- Al substituting for Si at the Σ5 (310)[001] symmetric tilt grain boundary in fluorite NiSi2, one solute atom per 0.92 nm²: PBEsol (remark: not checked against measurements) lowest segregation energy, referenced to a substitutional site in bulk NiSi2 (negative values favour segregation) 0.00 eV